{"compound": "BaSO4", "space_group": "Pnma", "method": "G0W0 with spin-orbit coupling", "computed band gap Eg [eV]": 9.61}
{"compound": "Be4Zn2SeS5", "space_group": "Cm", "system": "start: r²SCAN", "method": "GW (G₀W₀@r2SCAN)", "computed band gap Eg [eV]": 4.40}